Computed values

Crystal; Symmetry; Functional; Result
Bi2NiInO6; Pc; r2SCAN+U; "rms displacement at 298 K (In, a) 0.073 Å; rms displacement at 298 K (In, b) 0.067 Å; rms displacement at 298 K (In, c) 0.070 Å; rms displacement at 298 K (O, a) 0.085 Å; rms displacement at 298 K (O, b) 0.089 Å; rms displacement at 298 K (O, c) 0.088 Å"
PtS2O6F2; P-3, No. 147; r2SCAN+rVV10; "rms displacement at 298 K (Pt, c) 0.127 Å; rms displacement at 298 K (Pt, perpendicular to c) 0.109 Å; rms displacement at 298 K (S, c) 0.122 Å; rms displacement at 298 K (S, perpendicular to c) 0.120 Å; rms displacement at 298 K (O, c) 0.174 Å; rms displacement at 298 K (O, perpendicular to c) 0.138 Å"
Ba2InAlSe5 (barium indium aluminum selenide); Cmc21, No. 36; r2SCAN+rVV10; "rms displacement at 298 K (Ba, a) 0.094 Å; rms displacement at 298 K (Ba, b) 0.125 Å; rms displacement at 298 K (Ba, c) 0.120 Å; rms displacement at 298 K (In, a) 0.100 Å; rms displacement at 298 K (In, b) 0.150 Å; rms displacement at 298 K (In, c) 0.119 Å"
AgCuZnSnTe4; I-4, No. 82; r2SCAN+rVV10; "rms displacement at 298 K (Sn, c) 0.113 Å; rms displacement at 298 K (Sn, perpendicular to c) 0.113 Å; rms displacement at 298 K (Te, c) 0.115 Å; rms displacement at 298 K (Te, perpendicular to c) 0.120 Å"
Ga2Se2S; Imm2; r2SCAN+rVV10; "rms displacement at 298 K (S, a) 0.145 Å; rms displacement at 298 K (S, b) 0.104 Å; rms displacement at 298 K (S, c) 0.100 Å"
V2MoSiO6; P1, No. 1; r2SCAN+U; "rms displacement at 298 K (V, a) 0.059 Å; rms displacement at 298 K (V, b) 0.058 Å; rms displacement at 298 K (V, c) 0.059 Å; rms displacement at 298 K (Mo, a) 0.054 Å; rms displacement at 298 K (Mo, b) 0.053 Å; rms displacement at 298 K (Mo, c) 0.051 Å"
Ag2HgSnSeS3; Cm, No. 8; r2SCAN+rVV10; "rms displacement at 298 K (Ag, a) 0.223 Å; rms displacement at 298 K (Ag, b) 0.305 Å; rms displacement at 298 K (Ag, c) 0.233 Å; rms displacement at 298 K (Hg, a) 0.190 Å; rms displacement at 298 K (Hg, b) 0.195 Å; rms displacement at 298 K (Hg, c) 0.201 Å"
LiYMo3O8; P3m1; r2SCAN+U; "rms displacement at 298 K (Li, c) 0.079 Å; rms displacement at 298 K (Li, perpendicular to c) 0.113 Å; rms displacement at 298 K (Y, c) 0.072 Å; rms displacement at 298 K (Y, perpendicular to c) 0.077 Å; rms displacement at 298 K (Mo, c) 0.070 Å; rms displacement at 298 K (Mo, perpendicular to c) 0.071 Å"
Cu2HgSiTeS3; Cm, No. 8; DFT-r2SCAN; rms displacement at 298 K (S, b) 0.102 Å
Ag2HgGeSeS3; Cm, No. 8; DFT-r2SCAN; "rms displacement at 298 K (Ag, a) 0.205 Å; rms displacement at 298 K (Ag, b) 0.264 Å; rms displacement at 298 K (Ag, c) 0.196 Å; rms displacement at 298 K (Hg, a) 0.167 Å; rms displacement at 298 K (Hg, b) 0.179 Å; rms displacement at 298 K (Hg, c) 0.184 Å"
AlCl3 (aluminum chloride); C2/m, No. 12; r2SCAN+rVV10; "rms displacement at 298 K (Al, a) 0.098 Å; rms displacement at 298 K (Al, b) 0.096 Å; rms displacement at 298 K (Al, c) 0.127 Å; rms displacement at 298 K (Cl, a) 0.111 Å; rms displacement at 298 K (Cl, b) 0.110 Å; rms displacement at 298 K (Cl, c) 0.129 Å"
BAsO3; P21/c, No. 14; r2SCAN+rVV10; "rms displacement at 298 K (B, a) 0.097 Å; rms displacement at 298 K (B, b) 0.101 Å; rms displacement at 298 K (B, c) 0.095 Å; rms displacement at 298 K (As, a) 0.103 Å; rms displacement at 298 K (As, b) 0.093 Å; rms displacement at 298 K (As, c) 0.088 Å"
BiSnBS4; P21; r2SCAN+rVV10; "rms displacement at 298 K (B, a) 0.120 Å; rms displacement at 298 K (B, b) 0.108 Å; rms displacement at 298 K (B, c) 0.123 Å; rms displacement at 298 K (S, a) 0.121 Å; rms displacement at 298 K (S, b) 0.127 Å; rms displacement at 298 K (S, c) 0.141 Å"
Y2MnO4(AsO4); I-4m2, No. 119; r2SCAN+U; "rms displacement at 298 K (Y, c) 0.059 Å; rms displacement at 298 K (Y, perpendicular to c) 0.071 Å; rms displacement at 298 K (Mn, c) 0.055 Å; rms displacement at 298 K (Mn, perpendicular to c) 0.070 Å; rms displacement at 298 K (As, c) 0.053 Å; rms displacement at 298 K (As, perpendicular to c) 0.068 Å"
Mn2NbO3(PO4); Cm; r2SCAN+U; "rms displacement at 298 K (P, a) 0.063 Å; rms displacement at 298 K (P, b) 0.088 Å; rms displacement at 298 K (P, c) 0.076 Å; rms displacement at 298 K (O, a) 0.090 Å; rms displacement at 298 K (O, b) 0.109 Å; rms displacement at 298 K (O, c) 0.100 Å"
Zn2Sn2Sb3As; C2, No. 5; r2SCAN+rVV10; "rms displacement at 298 K (Sb, a) 0.106 Å; rms displacement at 298 K (Sb, b) 0.106 Å; rms displacement at 298 K (Sb, c) 0.105 Å; rms displacement at 298 K (As, a) 0.103 Å; rms displacement at 298 K (As, b) 0.104 Å; rms displacement at 298 K (As, c) 0.104 Å"
Ni2MnTi3(PO4)6; R3, No. 146; r2SCAN+U; "rms displacement at 298 K (Ni, c) 0.070 Å; rms displacement at 298 K (Ni, perpendicular to c) 0.087 Å; rms displacement at 298 K (Mn, c) 0.077 Å; rms displacement at 298 K (Mn, perpendicular to c) 0.083 Å; rms displacement at 298 K (Ti, c) 0.063 Å; rms displacement at 298 K (Ti, perpendicular to c) 0.067 Å"
BiAlO3 (bismuth aluminum oxide); Pmc21, No. 26; DFT-r2SCAN; "rms displacement at 298 K (Bi, a) 0.081 Å; rms displacement at 298 K (Bi, b) 0.087 Å; rms displacement at 298 K (Bi, c) 0.065 Å; rms displacement at 298 K (Al, a) 0.060 Å; rms displacement at 298 K (Al, b) 0.067 Å; rms displacement at 298 K (Al, c) 0.069 Å"
CuInSeS; R3m, No. 160; DFT-r2SCAN; "rms displacement at 298 K (Cu, c) 0.145 Å; rms displacement at 298 K (Cu, perpendicular to c) 0.135 Å; rms displacement at 298 K (In, c) 0.113 Å; rms displacement at 298 K (In, perpendicular to c) 0.113 Å; rms displacement at 298 K (Se, c) 0.109 Å; rms displacement at 298 K (Se, perpendicular to c) 0.115 Å"
Ga3AsTeSe2; Cm, No. 8; r2SCAN+rVV10; "rms displacement at 298 K (Ga, a) 0.104 Å; rms displacement at 298 K (Ga, b) 0.106 Å; rms displacement at 298 K (Ga, c) 0.104 Å; rms displacement at 298 K (As, a) 0.093 Å; rms displacement at 298 K (As, b) 0.096 Å; rms displacement at 298 K (As, c) 0.093 Å"
Au2TeS; Cm, No. 8; r2SCAN+rVV10; "rms displacement at 298 K (S, a) 0.123 Å; rms displacement at 298 K (S, b) 0.108 Å; rms displacement at 298 K (S, c) 0.107 Å"
MgTi2VO6 (magnesium titanium vanadium oxide); R3, No. 146; r2SCAN+U; "rms displacement at 298 K (O, c) 0.072 Å; rms displacement at 298 K (O, perpendicular to c) 0.069 Å"
BaAgAuGeSe4; C2, No. 5; r2SCAN+rVV10; "rms displacement at 298 K (Au, a) 0.153 Å; rms displacement at 298 K (Au, b) 0.142 Å; rms displacement at 298 K (Au, c) 0.122 Å; rms displacement at 298 K (Ge, a) 0.105 Å; rms displacement at 298 K (Ge, b) 0.122 Å; rms displacement at 298 K (Ge, c) 0.101 Å"
CaCl2·6H2O; P321; r2SCAN+rVV10; "rms displacement at 298 K (Cl, c) 0.152 Å; rms displacement at 298 K (Cl, perpendicular to c) 0.137 Å"